formula	symmetry	functional	remark	B_0 [GPa]
CdRbSbCl6	P312, trigonal	PET-OMat-S (machine-learned potential)	-	13
RhPd7Mo	Fmm2, orthorhombic	MACE-MPA-0 (machine-learned potential)	-	180
RhPt5Pd4	P4/mmm	PBEsol	-	255
ordered LaSe1.5S0.5	Imm2, orthorhombic	MACE-MPA-0+D3(BJ) (machine-learned potential)	-	50
Mo2W3S6Se4	Cm, monoclinic	PET-OMat-S+D3(BJ) (machine-learned potential)	-	55
Ag2CoSc3	Cmmm, orthorhombic	SevenNet-l3i5 (machine-learned potential)	-	86
In2AlAs2Sb	Cm	PET-OMAD-S (machine-learned potential)	-	53
Pb4Ag3LiTe4F4	I-42m, tetragonal	PET-MAD-S 1.6 (machine-learned potential)	-	49
Zn2PBr	I-42d, tetragonal	r2SCAN	-	48
Pb7S5Se2	P-1, triclinic	SevenNet-l3i5 (machine-learned potential)	-	50
BiTeS2O	P4/nmm	PBEsol	-	78
BiIrBa2O6	P-1, triclinic	r2SCAN	doubtful	138
NbVC	C2/m	PET-OMAD-S (machine-learned potential)	doubtful: the cell is unstable against strain in DFT	203
Al2In3Ti3	P-62m, hexagonal	PET-OMat-S (machine-learned potential)	-	85
AlFe3Sc2	P63/mmc, hexagonal	r2SCAN	doubtful	101
Al2MoNb	P4mm, tetragonal	HISS	-	165
BiAgMg	P4/nmm, tetragonal	PBEsol	-	55
Co3NiCu3	R3m	EAM (force field)	-	146
Ir2Ti2Gd	Fmmm, orthorhombic	r2SCAN	-	153
Ag4Au4Pt	I4/mmm, tetragonal	PBEsol	-	158
TaNb2Si4Ge2	P1	PBEsol	-	181
A15 Nb3Te	-	r2SCAN	-	175
LiNbO3-type zinc metatitanate	R3c, rhombohedral	rigid-ion Morse (force field)	-	203
SnGe4Se4Te	R3m, rhombohedral	PET-MAD-S 1.6 (machine-learned potential)	-	29